{"compound": "baddeleyite-type hafnium dioxide", "system": "Ca_{Hf}-Si_{Hf} associate, charge -1, spin 1/2, about C1 symmetry, nucleus: Ca with 7 O at 2.19 to 2.78 Å, part of the defect, 2.78 Å from the atom with the most spin", "method": "HSE06", "remark": "this charge is never the stable one", "C_Q(⁴³Ca) [MHz]": -6.03, "η_EFG": 0.65, "net spin within the atom's Voronoi cell [electrons]": 0.003, "atomic p spin population ρ_p (PAW sphere) [electrons]": 0.001}
{"compound": "SiCl₄(ads) → SiCl₃(ads) + Cl(ads) on Mo₃Si(110) (Si termination, C precoverage 8.9 nm⁻²)", "system": "supercell area of 1.35 nm²", "method": "optB88-vdW//rev-vdW-DF2", "remark": "the same calculation in rev-vdW-DF2 missed its lab check on clean surfaces' barriers; the surface itself rearranges; may include a further rebuilding of the surface; a lower path may have been missed", "barrier height from the adsorbed reactant to the transition state [eV]": 0.51, "transition-state level on the energy profile, with the gas-phase reactant as zero [eV]": -0.06}
{"compound": "cubic nickel disilicide (NiSi₂)", "space_group": "#225", "system": "random substitution of silicon by fluorine, 12.1 defects per 100 lattice sites, i.e. 18% of the Si sublattice", "method": "LDA on PBEsol geometries", "remark": "the lattice partly rebuilt itself on relaxing; not fully relaxed", "N(E_F) [states/(eV atom)]": 0.27}
{"compound": "the gas-phase ion-pair formation e⁻ + Co(CO)(NO)(PMe3) → Co(CO)(PMe3)⁺ + NO⁻ + e⁻", "method": "PBE0-D3(BJ)//ωB97X-D3(BJ)", "remark": "not checked against measurements", "thermochemical reaction threshold ΔE(0 K) [eV]": 7.27}
{"compound": "(111) face of bare rhodium", "system": "ordered monolayer of the phosphonic acid C18H39O3P (R-PO(OH)2 → RPO3* + H2, R = octadecyl), molecules packed at 4.02 per nm², 1 to a cell", "method": "rev-vdW-DF2", "number of tail bonds in the gauche conformation [per cell]": 0, "mean count of surface attachment bonds [per molecule]": 3, "average O(molecule)–Rh(surface) bond distance [Å]": 2.05}
{"compound": "Al,W co-doped antipolar orthorhombic Pbca ZrO₂ with 12.5% Al and 6.25% W on the cation sites", "system": "no applied stress, one SQS realization with cell contents Zr₂₆Al₄W₂O₆₄", "method": "LDA", "remark": "not checked against measurements", "relative energy (monoclinic phase = 0) [meV per formula unit]": 72.5}
{"compound": "rutile TiO2", "space_group": "P42/mnm", "system": "Rh on Ti's site, net spin 3 μB at charge +2 and 2 μB at charge +1", "method": "HISS", "remark": "depends on the cell's size", "configuration coordinate displacement ΔQ for the +2/+1 transition [amu^½ Å]": 4.18, "ΔR_max between charge states +2 and +1 [Å]": 0.20}
{"compound": "hexagonal zirconium boride (ZrB₂)", "space_group": "#191", "system": "Ptᵢ migration", "method": "r²SCAN", "remark": "not checked against measurements", "true interstitial energy above the ground-state configuration on a host lattice site [eV]": 4.13}
{"compound": "p(2×2)-O on Ru(0001) at a quarter monolayer in hcp hollows", "system": "band of the antisymmetric Ru-C stretch of CH bonded to two C and Ru (the lower in wavenumber of 2 such; 3 modes per cell) at the reacting site after the step RuCp2 → C10H9Ru* + H* (RuCp2 dissociates at a C-H bond of a ring), 1.0 nm² surface cell", "method": "rev-vdW-DF2", "remark": "such values missed their lab check in r2SCAN+rVV10; the product may have lower forms", "intensity-weighted average harmonic wavenumber [1/cm]": 396}
{"compound": "SiH₃N(CH₃)₂ adsorbate on the Co/Si-terminated CoSi(100) surface carrying 1.9 C2H5C5H4 per nm²", "system": "supercell area of 1.56 nm²", "method": "r2SCAN+rVV10//rev-vdW-DF2", "remark": "the same calculation in rev-vdW-DF2 missed its lab check on clean surfaces; an adsorbed state may be short-lived; it may split as it lands; the slab's lower magnetic state isn't used", "binding energy to the surface (negative if bound) [eV]": -1.68}
{"compound": "cubic zirconium(III) nitride (ZrN)", "space_group": "#225", "system": "uniaxial tension along [111] superimposed on a constant hydrostatic pressure of 8 GPa, other stress components relaxed, stress and strain relative to the hydrostatic state", "method": "r²SCAN", "remark": "past the first instability in r2SCAN", "[11̄0] lateral strain at a longitudinal tensile strain of 37.5% [%]": -5.1, "[11̄0] lateral strain at a longitudinal tensile strain of 40% [%]": -5.2, "[11̄0] lateral strain at a longitudinal tensile strain of 42.5% [%]": -5.5, "[11̄0] lateral strain at a longitudinal tensile strain of 45% [%]": -5.7, "[11̄0] lateral strain at a longitudinal tensile strain of 47.5% [%]": -6.2}
{"compound": "Al8SbAs7", "space_group": "F-43m", "system": "S on As's site, an ordered alloy, on the 24g site with 4 Al neighbours at a mean 2.47 Å, with the pure elements as reservoirs", "method": "rev-vdW-DF2 with HSE06 band edges", "remark": "not checked against measurements", "formation energy (E_F = E_g/2) [eV]": -0.62, "stable charge state q at midgap E_F [e]": 1}
{"compound": "tetragonal (P42/nmc) Hf0.5Zr0.5O2 with Al on 6.25% of the cation sites and P on 6.25% of the cation sites", "system": "stress-free, one quasi-random Hf14Zr14Al2P2O64 cell", "method": "LDA", "remark": "the same calculation in r2SCAN+rVV10 missed its lab check; the tetragonal cell is distorted, and is tetragonal only on average", "energy relative to the polar orthorhombic Pca2_1 phase [meV per formula unit]": -102.6}
{"compound": "hexagonal molybdenum monocarbide (MoC)", "space_group": "#187", "system": "point defect Pt_{C}", "method": "optB86b-vdW on r2SCAN geometries", "remark": "not checked against measurements", "heat of solution of platinum (references: bulk Pt, diamond-phase carbon) [eV]": 6.93}
{"compound": "excess fluorine atom in a-Ta₅₀N₃₂O₁₈", "system": "single cell, highest saddle point on the lowest-barrier percolation path, Ta neighbors at 2.00, 2.12 and 2.19 Å", "method": "r²SCAN", "remark": "a learned potential made the glass", "Bader charge on F [e]": -0.81, "approximate partial molar volume of fluorine (per atom) [Å3]": 10.4, "maximum host-atom displacement (Ta atom) [Å]": 0.65}
{"compound": "IrSi", "space_group": "Pnma", "system": "S migration by the interstitial mechanism, on the way S takes a site of Si and pushes that atom out, in the fastest direction, along [001], under 1 bar each of H2S and H2, as if the solution stayed dilute and no compound formed", "method": "r2SCAN + harmonic transition-state theory", "remark": "not checked against measurements; one saddle of the network is mostly a move of host atoms, with an assumed prefactor", "log₁₀ of the permeability Φ (atoms m⁻¹ s⁻¹) at 100 °C": -47.1, "log₁₀ of the permeability Φ (atoms m⁻¹ s⁻¹) at 400 °C": -17.3, "log₁₀ of the permeability Φ (atoms m⁻¹ s⁻¹) at 800 °C": -3.4}